ωB97M-V without VV10//ωB97X-D3(BJ) gives gaseous Zn(OMe)2 (name: dimethoxozinc) a dipole moment of 1.37 D.
PBEsol ΔSCF on r2SCAN geometries predicts that Sc on Si's site in β-Si3N4 (P63/m) (charge -1, atom: N with 2 Si at 1.66 to 1.67 Å and 1 Sc at 1.99 Å, 2.0 Å from the defect) (remark: such values missed their lab check) has a core-level N 1s binding-energy shift (relative to the same site in the perfect crystal) of -1.80 eV and a core-level N 1s binding-energy shift (relative to the mean over N's sites in the perfect crystal) of -1.71 eV.
CCSD(T)//ωB97X-D3(BJ) gives the gas-phase dissociative electron attachment e⁻ + As(NMe2)2 → As(NMe2)⁻ + NMe2 (remark: not checked against measurements) a thermochemical threshold energy at 0 K of 1.52 eV.
ωB97M-V//ωB97X-D3(BJ) predicts that the gas-phase dissociation GeHMeCl⁻ → GeMeCl⁻ + H (remark: not checked against measurements) has a dissociation energy at 0 K of 2.95 eV.
r2SCAN on r2SCAN+rVV10 geometries gives an N atom (in C6H20GeHfN3O3; bonded to 2 C and Hf; one of 3 alike) of the adsorbed product of the step Ge-O-H* + Hf(NMe2)4 → Ge-O-Hf(NMe2)3* + HNMe2 (earlier: GeCl4 binds at O-H and loses Cl as HCl, then H2O replaces the grafted group's Cl with OH, releasing HCl (three times)) on α-cristobalite SiO₂(101) with 4.9 Q³ silanols/nm² (adsorbed at a surface density of 0.61 × 10¹⁴ per cm²) (remark: the product may have lower forms) a Bader charge of N (ground state) of -1.30 e, a Bader charge of N (with the core hole, counting its charge) of -1.20 e, an adsorbate's gain of Bader electrons with the core hole (which overstates the charge transfer) of 0.08 and a range of the initial-state N 1s shifts over the like atoms (highest less lowest) of 0.12 eV.
HSE06-D3(BJ)//r2SCAN+rVV10 gives the etch step (*C)3Si(OH) + HBr(g) → (*C)2SiBr(OH) + *CH (HBr breaking the Si-C back bond) on 4H-SiC(0001) slab with one OH adsorbed on each top-layer Si atom (0.98 nm² slab model) (remark: on the hexagonally stacked one of this polytype's two terraces) a calculated gap of the thin slab with its surface states (before the step) of 3.38 eV, a highest occupied level of the slab (before the step, relative to vacuum) of -6.29 eV, a lowest unoccupied level of the slab (before the step, relative to vacuum) of -2.91 eV and a calculated gap of the thin slab with its surface states (with the products adsorbed) of 3.29 eV.
DD-PBE0 on HSE06 geometries gives N on O's site next to a vacancy of O in HfSiO4 (I41/amd) (charge +2, spin 1/2, about Cs symmetry, nucleus: O with 1 Si at 1.63 Å and 2 Hf at 2.12 to 2.30 Å, 2.71 Å from the atom with the most spin, mean of 2 alike) (remark: the sign means little, as η is near 1) a quadrupole coupling eQVzz/h of ¹⁷O of -2.80 MHz.
ωB97X-D3(BJ) predicts that the reactant complex of the gas-phase ligand exchange MoH2Cp2 + AlCl3 → MoH2CpCl + AlCpCl2 (spin singlet) has an entropy at 298 K and 1 bar relative to the separated reactants of -183.0 J/(mol K), a Mo-Al distance (additional bond between the two reactants) of 2.72 Å, a Mo-Al Mayer bond order (additional bond between the two reactants) of 0.45, a H-Al distance (additional bond between the two reactants) of 1.95 Å, a H-Al Mayer bond order (additional bond between the two reactants) of 0.21 and a total Hirshfeld charge on the first reactant's atoms of 0.52 e.